First-principles data

- Ca8Ti7GeO24 (I4/m), (101)-oriented surface: r2SCAN surface energy 1.30 J/m2
- NdMg5Ni (Cmcm), (100)-oriented surface, no spin: r2SCAN surface energy 0.96 J/m2
- Y15Ag16InSe32 (P1), (1-10)-oriented surface: r2SCAN (remark: perhaps lowered by a distortion) surface energy 0.55 J/m2
- PbCu2CdSe3S (Cm), (10-1)-oriented surface: r2SCAN surface energy 0.34 J/m2
- Co4Pt (I4/m), (231)-oriented surface: r2SCAN surface energy 2.21 J/m2
- CuAu8 (I4/mmm), (411)-oriented surface: r2SCAN surface energy 0.97 J/m2
- CuSi (Immm), (110) surface: r2SCAN surface energy 0.94 J/m2
- Mg2MnNb2O8 (C2/c), (201) surface: r2SCAN surface energy 1.13 J/m2
- HfTiN2 (P4/mmm), (110)-oriented surface: r2SCAN+rVV10 surface energy 1.87 J/m2
- CaNi4B (P6/mmm), (21-30)-oriented surface, no spin: r2SCAN surface energy 2.01 J/m2
- Mn2FeGa3 (Cmce), (010)-oriented surface: r2SCAN surface energy 1.43 J/m2
- Zr6N5 (C2/m), (10-1) surface: r2SCAN surface energy 1.60 J/m2
- Na7Sr8Mn8CoH48 (P1), (1-10) surface: r2SCAN (remark: may be polar) surface energy 0.39 J/m2
- B-Nb2O5, (001)-oriented surface: r2SCAN surface energy 0.86 J/m2
- fcc Ca (Fm-3m), (311)-oriented surface: r2SCAN surface energy 0.56 J/m2
- Ag8GaAl2 (P21/m), (100)-oriented surface: r2SCAN surface energy 0.90 J/m2
- Gd3YO6 (R-3), (14-50)-oriented surface: r2SCAN surface energy 1.38 J/m2
- Sr2ZnWO6 (I4/m), (101) surface: r2SCAN surface energy 1.05 J/m2
- Sc4V23NiGe24 (C2), (001) surface, no spin: PBEsol surface energy 2.03 J/m2
- MgAl5 (P6/mmm), (21-31)-oriented surface: r2SCAN+rVV10 (remark: perhaps lowered by a distortion) surface energy 0.84 J/m2
- La10Bi8O27 (P1), (001)-oriented surface: r2SCAN surface energy 0.31 J/m2
- Ga31O45(BO3) (P1), (01-1) surface: r2SCAN (remark: may be polar) surface energy 1.38 J/m2
- In3AlP4 (P-43m), (331)-oriented surface: r2SCAN+rVV10 (remark: may be polar) surface energy 1.12 J/m2
- Cu4Au5 (I4/mmm), (301)-oriented surface: r2SCAN surface energy 1.07 J/m2
- Nb6OsPd (Pm-3), (211)-oriented surface: r2SCAN surface energy 2.67 J/m2
- NiPt3Si4 (P21/m), (001) surface, no spin: r2SCAN surface energy 1.38 J/m2
- Ca4Fe9O17 (P1), (10-1)-oriented surface: r2SCAN+U+rVV10 surface energy 1.22 J/m2
- BaGaN (Cmcm), (131) surface: r2SCAN surface energy 0.61 J/m2
- Pd3Ag2S (P4132), (310) surface: r2SCAN surface energy 0.95 J/m2
- Cr2O(PO4) (C2/c), (021)-oriented surface: r2SCAN+U+rVV10 (remark: may be polar) surface energy 1.44 J/m2
- Mg8Pt4B (Fd-3m), (111)-oriented surface: r2SCAN surface energy 1.10 J/m2
- Ag2MgSiO4 (I-4), (100)-oriented surface: r2SCAN surface energy 1.10 J/m2